Ga2 Nb3 Ni3(021) surface (space group Cmcm), treated as non-magnetic / r2SCAN meta-GGA (remark: perhaps lowered by a distortion) / specific surface energy: 2.27 J m-2